Computed values

We ran DFT-HSE06 on Li(Mg) (next to 1 Au, 8 Mg and 3 Pt) in Mg7Pt2Au2 in No. 44 (dopant: Li, 4.76%) and found that its mean density of states in a window of roughly ±0.4 eV centred on EF is 0.277 states/eV per atom.
We ran HSE12s on Mg6S5Se in C2/m and found that its calculated direct band gap is 3.683 eV and its directional harmonic mean hole mass ⟨1/mh*⟩⁻¹ is 0.477 m0.
When Mn substituting for Cr in CrCo2Zn2 in I4/mmm (1 in 5) is calculated with AM05, the mean density of states in a window of roughly ±0.4 eV centred on EF is 0.751 states/eV per atom.
When a (110) thin film of MnPtCuAl (~11 Å thick) is calculated with HISS, the calculated energy band gap is 0.00 eV.